r2SCAN+D3(BJ) predicts that a neutral vacant S site (site 2 of 5) in trigonal ordered Hf0.8Ti0.2S2 (space group P-3m1) (45-site supercell, all Δμ = 0 relative to the elemental phases) has a defect formation energy of 1.8 eV. optB88-vdW predicts that the (11-20) rhombohedral RbLaSe2 surface (space group R-3m) (t_film = 13.2 Å) (remark: doubtful: it includes the strain energy of another functional's geometry) has a γ_surf of 0.7 J m⁻². DFT-r2SCAN predicts that the (11-20) rhombohedral ZrTiPt2Si2 surface (space group R3m) (t_film = 4.2 Å) has an E_vac − EF of 3.7 eV. DFT-HSE06 gives substitutional Sb on the Se site (site 3 of 3) in monoclinic BaSe3 (space group Pc) (1-in-24 replacement) (remark: doubtful: it includes the strain energy of another functional's geometry) an energy of substitution of 1.3 eV.